Computed values

r²SCAN+rVV10 predicts that cubic ZnS (110) with a cubic ZnTe (110) overlayer has a work of interfacial separation of 0.17 J/m2, a closest atomic contact across the interface of 3.57 angstrom and an interface dipole of -0.06 eV.

r²SCAN+rVV10 gives rhombohedral NaScO₂ (101̄1) with a tetragonal Ta₂B (211) overlayer (remark: this method failed a lab check: work of separation) a work of interfacial separation of 1.81 J/m2.